First-principles data

* trigonal ordered Sc$_{0.5}$In$_{0.5}$N (space group No. 156), neutral Sc vacancy, under -2% of biaxial strain in the (0001) plane, 36-atom cell: DFT-PBEsol mean outward NN displacement Δr around the defect 0.246 Å, maximum change in position of a host atom 0.427 Å
* monoclinic NiAl$_5$ (space group No. 12): DFT-PBE length of lattice vector a 14.13 Å, unit-cell parameter b 2.850 Å, lattice parameter c 4.735 Å, ρ 3.573 g/cc, average nearest-neighbor distance 2.665 Å, ∠(a, c) of the conventional cell 109.3 degrees
* WMo4C5 (space group Amm2): MACE-MPA-0 (machine-learned potential) volume per atom 10.3 A^3/atom
* indium antimonide, (110) face, 7.0 Å film: HSEsol E$_{vac}$ − E$_{VBM}$ 5.04 eV; vs measured: ionisation energy = 4.77 eV (single crystal, (110) face, photoelectric threshold)
* calcite-type cadmium carbonate, B atom occupying a C lattice site, 16.7% B: DFT-PBEsol length of lattice vector a 4.960 Å, lattice parameter c 16.21 Å, average distance from the dopant site to its 3 nearest neighbors 1.372 Å, ΔV$_{atom}$/V$_{atom}$ 0.183 %
* tetragonal ordered Sn$_{0.5}$Ge$_{0.5}$O (space group No. 129), neutral interstitial O, 32-atom cell, from the pure elements: DFT-PBE (remark: doubtful: it includes the strain energy of another functional's geometry) formation enthalpy -1.94 eV
* tetragonal Hf$_3$Si$_2$ (space group No. 127), (100) face, 7.0 Å film: SevenNet-0 (machine-learned potential) surface formation energy 2.34 J m⁻²
* CsKAgBiI5Br (space group Imm2): DFT-PBEsol (remark: doubtful) CBM effective mass 0.21 mₑ
* ordered InSb$_3$Se$_3$Te$_{2.5}$S$_{0.5}$, nanosheet: rev-vdW-DF2 (remark: doubtful: it includes the strain energy of another functional's geometry) ΔE$_f$ -0.13 eV per atom
* rhombohedral BaSrCuO$_2$Br (space group No. 160), (11$\bar{2}$0) face, 8.2 Å film: PBEsol+D3(BJ) (remark: doubtful: it includes the strain energy of another functional's geometry) surface formation energy 0.78 J m⁻²
* marcasite-type FeSe2 (space group Pnnm), (100) surface, 9.4 Å film: DFT-PBE (remark: doubtful: it includes the strain energy of another functional's geometry) surface formation energy 1.73 J m⁻²
* orthorhombic SrNiO$_2$ (space group No. 63), Fe atom occupying a Ni lattice site, 12.5% Fe: DFT-PBEsol length of lattice vector a 3.659 Å, unit-cell parameter b 16.05 Å, lattice parameter c 3.721 Å, average distance from the dopant site to its 4 nearest neighbors 1.843 Å, ΔV$_{atom}$/V$_{atom}$ 0.450 %
* monoclinic SbAsO$_4$ (space group No. 11): r²SCAN+D3(BJ) mean layer spacing 5.304 Å
* rhombohedral ordered Ge$_{0.5}$Sn$_{0.5}$TiO$_4$ (space group No. 160): MS2 (remark: doubtful: it includes the strain energy of another functional's geometry) enthalpy of mixing ΔH$_{mix}$ from the R3m end members GeTi$_3$O$_8$ and GeSn$_3$O$_8$ -9.475 meV per atom
* monoclinic CaYScTe$_2$Se$_2$ (space group No. 10): DFT-PBEsol (remark: doubtful) CBM effective mass 0.32 mₑ
* diamond cubic tin, (001) face, 11.6 Å film, hydrogen-capped: r²SCAN+SOC electron affinity (EA) 4.35 eV